First-principles data

| Crystal | Symmetry | System | Functional | Remark | Result |
|---|---|---|---|---|---|
| Al₃Ni | Pnma | O–vacancy defect pair (Oᵢ–Va_Al), vacancy at the Al 4c Wyckoff position | RPBE + defect scattering theory | not checked against measurements | residual resistivity in the dilute limit (averaged over directions) 44.2 μΩ cm per at.% |
| zincblende Si₀.₅Ge₀.₅ | F4̄3m | Zn interstitial (Znᵢ), an ordered alloy, charge +1, spin 1/2, about Td symmetry, nucleus: Si with 4 Ge at 2.40 Å, 9.91 Å from the atom with the most spin, mean of 12 alike | PBEsol on HSE06 geometries | another electronic state than HSE06's; not a gapped ground state in this method | net spin on the atom (in its Voronoi cell) 0.005 electrons |
| wurtzite GaN | - | As–Mn defect pair (As_N–Mn_Ga), most stable geometry for each charge state | HSE06 | not checked against measurements | change in formation energy at a hydrostatic volume change of -1.5% (charge -1, Fermi level at the valence band top) 385 meV; change in formation energy at a hydrostatic volume change of +1.5% (charge -1, Fermi level at the valence band top) -377 meV; change in formation energy at -2% biaxial strain in the (001) plane (charge -1, Fermi level at the valence band top) 771 meV; change in formation energy at +2% biaxial strain in the (001) plane (charge -1, Fermi level at the valence band top) -920 meV; change in formation energy at -1% strain under uniaxial stress along [100] in the most favourable orientation (charge -1, Fermi level at the valence band top) 92 meV; change in formation energy at +1% strain under uniaxial stress along [100] in the most favourable orientation (charge -1, Fermi level at the valence band top) -172 meV |
| amorphous InGaO_x (In/Ga = 1/2) | - | O atom (bonded to 1 In and 2 Ga; to 1 In and 3 Ga without the defect; 2.11 Å from the defect) at an O vacancy (charge 0; the missing O was bonded to 3 Ga; nearest metals Ga at 1.6 Å, Ga at 2.0 Å, Ga at 2.1 Å, In at 3.3 Å and Ga at 3.4 Å) | HSE06 on r²SCAN geometries | such values missed their lab check; a learned potential made the glass; includes a lasting rearrangement of the glass | quadrupole coupling C_Q of ¹⁷O 2.63 MHz |
| an O vacancy near the interface of SiO2 on the polar faces of 4H-SiC (model 3) | - | 5.6 Å into the amorphous SiO2 from interface 1, the Si face, (0001), of 4H-SiC against SiO2, total charge 0, reaction: Si-Si + H2 → Si-H + H-Si | r²SCAN | one path at one site in one model; may include a change elsewhere in the stack; only H's modes are counted; not checked against measurements | zero-point correction to the forward barrier (with hydrogen) 0.077 eV; zero-point correction to the forward barrier (with deuterium) 0.054 eV; zero-point correction to the reverse barrier (with hydrogen) -0.085 eV; zero-point correction to the reverse barrier (with deuterium) -0.060 eV; zero-point correction to the reaction energy (with hydrogen) 0.162 eV; zero-point correction to the reaction energy (with deuterium) 0.115 eV |
| the transition state for diffusion of N into the Mo/Si-terminated tetragonal MoSi2(110) surface | - | the most weakly bound atom of an adsorbed layer of 9.3 N atoms/nm² (5 per cell), with the others left on the surface, between its most stable site up to 2.15 Å deep and that 2.15 to 4.3 Å deep | rev-vdW-DF2 | the layer reconstructs the surface, and other reconstructions may be lower | vibrational frequency of N in the fixed host (lower of two modes across the path) 370 cm⁻¹; vibrational frequency of N in the fixed host (higher of two modes across the path) 861 cm⁻¹ |
| Ir(111)-(2×2) with 0.25 ML of O in fcc sites | - | I atom (in I3Ti; bonded to Ti, and to Ir of the surface; one of 2 alike) of reacted TiI4 (split into I3Ti (on Ir and O) and I (on Ir)), at a coverage of 0.98/nm² | PBEsol ΔSCF on r²SCAN+rVV10 geometries | its lab check passed, but had no case like this; other products may be lower | core-level I 3d5/2 binding energy (from the Fermi level, calibrated to one measured line) 619.04 eV |
| ordered Hf₀.₅Zr₀.₅O₂ | Pc | Sc–Y defect pair (Sc_Hf–Y_Zr), spin-1/2 center of approximate C1 symmetry in the -1 charge state, polar o-phase, Hf and Zr ordered on alternate (001) planes | PBEsol on HSE06 geometries | this charge is never the stable one | net spin on all the Hf atoms -0.01 electrons; net spin on all the O atoms 1.03 electrons; net spin on all the Sc atoms -0.01 electrons; net spin on all the Y atoms 0.00 electrons; net spin on all the Zr atoms -0.01 electrons |
| amorphous In-Ga-Zn-O (In:Ga:Zn = 5:1:6) | - | O atom (bonded to 4 Zn; 3.46 Å from the defect) at an O vacancy (charge 0; the missing O was bonded to 1 In and 2 Zn; nearest metals In at 1.3 Å, Zn at 1.7 Å, Zn at 2.7 Å, Zn at 2.8 Å and Zn at 3.2 Å) | LAK on r²SCAN geometries | such values missed their lab check; a learned potential made the glass; includes a lasting rearrangement of the glass | quadrupole coupling C_Q of ¹⁷O 1.72 MHz |
| gas-phase abstraction Ru(EtCp)(dmpd) + F → Ru(CH3C(CH2)CHC(CH2)CH2)(EtCp) + HF | - | dmpd: 2,4-dimethylpentadienyl | ωB97M-V//ωB97X-D3(BJ) | this method missed its lab check on activation energies | activation enthalpy at 298 K (from separated reactants, doublet path) -123.7 kJ/mol |
| a-Al₂O₃-coated a-InGa₃Zn₂O₈ | - | O atom (bonded to 4 Al at 1.89 to 2.13 Å; 2.6 Å from the defect's centre; 1.9 Å into the amorphous Al2O3 from the interface) at an O vacancy (charge 0; 1.9 Å into the amorphous Al2O3 from the interface) in a stack | HSE06 ΔSCF | atoms' shifts narrowly missed their lab check; one small model of the interface | core-level O 1s binding-energy shift (relative to the mean line inside the amorphous Al2O3 without the defect) 0.48 eV |
| clean 4H-SiC(112̄0) surface | - | surface Si atom (bonded to 3 C, and to N of the adsorbate; 0.1 Å below the adsorbate-free surface's top heavy atom) beside intact adsorbed aniline, at a coverage of 0.93/nm² | r²SCAN ΔSCF on r²SCAN+rVV10 geometries | - | core-level Si 2p3/2 binding energy (from the vacuum level of the adsorbate-free surface, calibrated to one measured line) 105.52 eV; core-level Si 2p3/2 binding-energy shift (relative to the substrate's own line) -0.01 eV; initial-state part of the Si 2p3/2 shift (relative to the substrate's own line) -0.20 eV; final-state (screening) part of the Si 2p3/2 shift (relative to the substrate's own line) 0.19 eV |
| the aqueous equilibrium [Ce(H2O)8]³⁺ + P2O7⁴⁻ ⇌ [Ce(P2O7)(H2O)6]⁻ + 2 H2O | - | ligand, in any protonation state: pyrophosphate | r²SCAN-D4/SMD//B3LYP-D4 with 12 explicit outer waters | the same calculation in ωB97M-V/SMD missed its lab check; the method's mean absolute error on like measurements is 2.9 log units; Ce's f orbital was held fixed, which can move it by several kJ/mol | log10 of the binding constant at 25 °C 15.2 |
| amorphous In-Ga-Zn-O (In:Ga:Zn = 3:1:2) | - | O atom (bonded to 2 In, 1 Ga and 1 Zn; 3.45 Å from the defect) at interstitial H (charge +1; as a hydroxyl; nearest metals In at 2.5 Å, Ga at 2.5 Å, In at 2.6 Å, In at 2.7 Å and Zn at 2.8 Å) | r²SCAN | such values missed their lab check; a learned potential made the glass | quadrupole coupling C_Q of ¹⁷O -2.75 MHz; field-gradient asymmetry η 0.44 |
| the reaction CH3CH2I* → CH2CH2I* + H* on Rh(111) precovered with 3.0 PF3 per nm² | - | 1.01 nm² cell | harmonic transition-state theory on rev-vdW-DF2 | this method missed its lab check on clean surfaces' barriers; any barrier to entering the layer is left out; further bonds break past the saddle | log10 of the reaction probability per collision from the gas (300 °C, if the layer doesn't block it) 0.0 |
| isolated ZnO(0001) slab of 6 cation planes built from the P6_3mc wurtzite phase | - | 2×2 supercell, 3 OH⁻ adsorbed on the positive surface and as many H⁺ on the negative surface per 36 Å² cell | r²SCAN+rVV10 | not checked against measurements | mean cation Bader charge in cation layer 1 (counted from the polarization's positive face) 1.35 e; mean cation Bader charge in cation layer 2 (counted from the polarization's positive face) 1.27 e; mean cation Bader charge in cation layer 3 (counted from the polarization's positive face) 1.26 e; mean cation Bader charge in cation layer 4 (counted from the polarization's positive face) 1.26 e; mean cation Bader charge in cation layer 5 (counted from the polarization's positive face) 1.25 e; mean cation Bader charge in cation layer 6 (counted from the polarization's positive face) 1.24 e |
| reaction Co(CH3CH(CH2)CH3)(tmeda)Cl* → Co(CH3C(CH2)CH3)(tmeda)Cl* + H* on Al/Co-terminated CoAl(110) | - | tmeda: tetramethylethylenediamine | harmonic transition-state theory on optB88-vdW//rev-vdW-DF2 | the same calculation in rev-vdW-DF2 missed its lab check on barriers; a bond is so stretched that an adsorbate may be little more than its pieces; the barrier may be far too high, as the path may not begin at the reactant's lowest pose | log10 of the forward rate constant in s⁻¹ (200 °C) 4.6; log10 of the forward rate constant in s⁻¹ (300 °C) 6.1; log10 of the forward rate constant in s⁻¹ (400 °C) 7.2; log10 of the backward rate constant in s⁻¹ (300 °C, per site at unit coverages) 5.5 |
| the aqueous cleavage of the Si-Ge bond of SiH(OH)2-GeH3 (a cluster model of SiGe) by NH2O⁻ | - | 3 further explicit waters, etchant at 1 mol/L, associative path | ωB97M-V/C-PCM//B3LYP-D4 | this method missed its lab check; ωB97M-V's barriers for Ge and SiGe are far above those from measured etch rates | Gibbs energy barrier at 25 °C (largest rise from the reactants or any minimum reached first) 41.0 kJ/mol; log10 of the Eyring rate per bond in s⁻¹ (25 °C, 1 mol/L of etchant) 5.6 |
| rutile TiO₂ with 1 Sc_Ti and 1 Li_i per 16-f.u. cell | - | stress-free P1 cell, most stable atomic arrangement found, axes from the ideal rutile unit cell (a ≤ b) | PBEsol | not checked against measurements; the rutile cell can't hold a distortion that may lower it; the cell is polar, so this may be a frozen ferroelectric's response; undoped rutile TiO2 comes out much too soft; includes local shifts around the defects | ionic polarization from formal charges 4.3 μC/cm² |
| ZrC | Fm3̄m | Rh substituting for C (Rh_C) | r²SCAN | not checked against measurements | solution energy (against bulk Rh and diamond) 4.32 eV |
| Ge(100)-(2×1) with 0.5 ML OH and 0.5 ML H, one of each per dimer, every OH on the same side of the dimer row | - | reaction O-H* + AlMe2(OiPr) → O-AlMe(OiPr)* + CH4 (first ligand exchange), 1.28 nm² simulation cell | r²SCAN+rVV10 | - | H-C distance at the transition state (a bond that the reaction forms) 1.50 Å; Al-O distance at the transition state (a bond that the reaction forms) 1.82 Å; O-H distance at the transition state (a bond that the reaction breaks) 1.17 Å; Al-C distance at the transition state (a bond that the reaction breaks) 2.11 Å; lower bound on the transition state's imaginary frequency 1199 cm-1 |
| amorphous In-Ga-Zn oxide (In:Ga:Zn = 3:1:1) | - | In atom (neighbours O at 2.07, 2.08, 2.10, 2.13 and 2.23 Å; nearest metal Zn at 3.05 Å; 2.74 Å from the defect) at interstitial H (charge +1; as a hydroxyl; nearest metals In at 2.6 Å, Ga at 2.7 Å, In at 2.7 Å, In at 2.9 Å and In at 3.0 Å) | LAK ΔSCF on r²SCAN geometries | not checked against measurements; a learned potential made the glass; without the cell's charged background, about 0.2 eV higher per unit of positive charge | core-level In 3d binding-energy shift (relative to its element's mean in the defect-free film) 0.49 eV |
| cassiterite (SnO₂) | - | Ga–N defect pair (Ga_Sn–N_O), charge -1, spin 1/2, about C2v symmetry, nucleus: N with 1 Ga at 2.03 Å and 2 Sn at 2.11 Å, part of the defect and with the most spin | HSE06 | - | isotropic ¹⁴N hyperfine coupling a 30.6 MHz; axial ¹⁴N hyperfine coupling b (A∥ = a + 2b) 41.5 MHz; quadrupole coupling eQVzz/h of ¹⁴N 4.22 MHz; field-gradient asymmetry η 0.09; net spin on the atom (in its Voronoi cell) 0.943 electrons; net s spin on the atom (in its PAW sphere) 0.023 electrons |
| solid CB4F6O (SMILES [O+]#C[B-](B(F)F)(B(F)F)B(F)F) | - | molecular crystal, space group P21/c, 8 formula units per primitive cell | r²SCAN+rVV10//rev-vdW-DF2 | the same calculation in rev-vdW-DF2 missed its lab check on differences between like compounds | static sublimation energy (no vibrations) 88.2 kJ/mol; sublimation enthalpy at 298 K 83.6 kJ/mol |